DFT results

- ZrNiSi2(100) surface (space group No. 31), t_film = 5.8 Å: LDA density of states within about 0.2 eV of the Fermi energy 0.642 states/eV per atom
- Be3Mn(111) surface (space group No. 221), t_film = 11.2 Å: LDA density of states within about 0.2 eV of the Fermi energy 0.559 states/eV per atom, spin polarisation in the vicinity of the Fermi level 20.49 %, largest atomic spin magnetic moment 0.387 Bohr magnetons
- Ga, (010) slab, around 12 angstroms thick, outermost gallium swapped out for mercury: PBE+D3(BJ) density of states within about 0.2 eV of the Fermi energy 0.556 states/eV per atom
- Nb2GaC(10-10) surface (space group No. 194), t_film = 13.4 Å: LDA density of states within about 0.2 eV of the Fermi energy 0.532 states/eV per atom
- WRh3(0001) surface (space group No. 194), t_film = 6.6 Å: PBEsol density of states within about 0.2 eV of the Fermi energy 1.447 states/eV per atom
- CuSn3O4 (space group No. 25), nanosheet, 2-layer slab: LDA density of states within about 0.2 eV of the Fermi energy 0.225 states/eV per atom
- ScN, (001) slab, around 14 angstroms thick, outermost scandium swapped out for titanium: PBE density of states within about 0.2 eV of the Fermi energy 0.325 states/eV per atom, spin polarisation in the vicinity of the Fermi level 2.60 %, largest atomic spin magnetic moment 0.024 Bohr magnetons
- CoCu5 (space group P2/m), (001) surface, 6.2 Å film: PBEsol density of states within about 0.2 eV of the Fermi energy 0.830 states/eV per atom, spin polarisation in the vicinity of the Fermi level -54.15 %, largest atomic spin magnetic moment 1.365 Bohr magnetons
- RuIr2 (space group P-3m1), (0001) surface, 20.1 Å film: PBE density of states within about 0.2 eV of the Fermi energy 1.024 states/eV per atom
- TiGeSi(110) surface (space group No. 15), t_film = 7.6 Å: PBEsol density of states within about 0.2 eV of the Fermi energy 0.632 states/eV per atom
- hcp Pb(10-10) surface (space group No. 194), t_film = 12.0 Å: r2SCAN (remark: doubtful) density of states within about 0.2 eV of the Fermi energy 0.491 states/eV per atom
- T′-La2CuO4(100) surface (space group No. 139), t_film = 9.9 Å: PBEsol density of states within about 0.2 eV of the Fermi energy 0.212 states/eV per atom